Au3NbS2Se2 [Cmm2] by DFT (PBEsol) => D_calc 7.288 g/cm³, mean nearest-neighbour distance 2.433 Å, unit cell dimension c 5.911 Å, Au-site bond length averaged over the 4 nearest neighbours 2.522 Å
Ag3Cd [Pm-3m], on the lattice of Ag3In by r2SCAN meta-GGA => average DOS within approximately ±0.2 eV of the Fermi level 0.267 states/eV per atom, modulus of rigidity (Hill average) 25.25 GPa, Hill Young's modulus EH 68.88 GPa, C11 101.9 GPa, C12 75.61 GPa, C44 39.00 GPa
Ti2CrIr2NiIn2 [P-4m2] by DFT-LDA => magnetization M 0.12 Bohr magnetons per atom
BaSrMnO4 [I4mm] by HSE06 hybrid DFT => average volume per atom 13.6 Å3/atom
Nb3MnSi2Sn2 [P-6m2] by HSE06 hybrid DFT => magnetization M 0.33 Bohr magnetons per atom
Co5PdMn2 [R3m] by SevenNet-l3i5 (machine-learned potential) => average volume per atom 11.5 Å3/atom
Cu2ZnGeSe4 [C2] by HSE06 hybrid DFT => calculated energy gap 1.08 eV; vs measured: Cu2ZnGeSe4 (phase not stated): band gap = 1.63 eV (direct)
WIr2Co [Amm2] by PBEsol+SOC => magnetization M 0.15 Bohr magnetons per atom